With scalar-relativistic MP2, we obtain for an isolated pair of neutral Nb and Cs atoms (lowest electronic state found, relative to the separate atoms) (remark: not checked against measurements; less sure, as one determinant describes the pair poorly) a pair interaction energy at an interatomic distance of 2 Å of 4.881 eV, a pair interaction energy at an interatomic distance of 2.2 Å of 1.881 eV, a pair interaction energy at an interatomic distance of 2.4 Å of 0.334 eV and a pair interaction energy at an interatomic distance of 2.8 Å of -0.546 eV.
With r2SCAN+rVV10//rev-vdW-DF2, we obtain for the reaction Ti(CH3)2Cp2(g) + Si2Cl6(g) + 7 H2(g) → TiSi2(s) + 6 C2H4(g) + 6 HCl(g) (remark: this method missed its lab check, putting depositions too far uphill) a ΔE_elec of reaction of 5.84 eV, a Gibbs free energy of reaction at 200 °C and 1 bar partial pressure of each gas of 3.36 eV, a Gibbs free energy of reaction at 300 °C and 1 bar partial pressure of each gas of 2.76 eV and a Gibbs free energy of reaction at 400 °C and 1 bar partial pressure of each gas of 2.18 eV.